Calculated properties

missing O atom with N added, near the boundary of amorphous Al$_{2}$O$_{3}$ on amorphous InGaZnO$_{4}$, within non-crystalline InGaZnO$_{4}$, 6.6 Å from interface no. 2 by r²SCAN (remark: one site in one model; a metastable level in HSE06; the glass itself may hold the carrier; includes a wider rearrangement of the stack; its depth differs with its charge; the same calculation in HSE06 missed its lab check) → ε(+1/0) − E$_{VBM}$, a-InGaZnO$_{4}$ 0.74 eV
In replacing Hf near the interface of an amorphous HfO$_{2}$ layer on amorphous InGaZnO$_{4}$, 6-coordinated site (all O) in amorphous HfO$_{2}$, 1.5 Å away from interface 1 by HISS (remark: one site in one model; includes a wider rearrangement of the stack; involves a charge at which the stack's own anions bond to each other; not converged with the cell's size; the same calculation in HSE06 missed its lab check) → ε(+1/-1) − E$_{VBM}$, a-InGaZnO$_{4}$ 2.28 eV
near-interface O vacancy with 2 N substituting for 2 adjacent O in model 2 of a-SiO$_{2}$ on a-InGaZnO$_{4}$, within non-crystalline InGaZnO$_{4}$, 0.5 Å from interface no. 2 by HISS (remark: one site in one model; involves a charge at which two N have bonded as N2 or its anion; the defect moves or rebonds away from this site; an unsure charge correction; the same calculation in HSE06 missed its lab check) → ε(+6/+5) − E$_{VBM}$, a-InGaZnO$_{4}$ 1.73 eV